First-principles data

Within r2SCAN, AgAlF5 (Immm) is found to have a Curie–Weiss temperature of -27 K.
Within r2SCAN+U, CrGeNbO6 (P42nm) is found to have a Curie–Weiss temperature of -26 K.
Within r2SCAN, Zn3ZrY2 (P-3m1) is found to have a Curie–Weiss temperature of -215 K.
Cr3TlO8 (C2/m) was studied in r2SCAN+U, where its Curie–Weiss temperature equals -9.2 K.